First-principles data

HSE06 on r2SCAN geometries run on low-density non-crystalline InGaZnO4 (mass density 5.53 g/cm³), O atom (bonded to 2 In and 1 Ga; 2.13 Å from the defect) at interstitial H (charge +1; as a hydroxyl; nearest metals In at 2.6 Å, In at 2.6 Å, In at 2.7 Å, Ga at 2.8 Å and Ga at 2.8 Å) (remark: such values missed their lab check; a learned potential made the glass; includes a lasting rearrangement of the glass) finished: quadrupole coupling C_Q of ¹⁷O = 5.72 MHz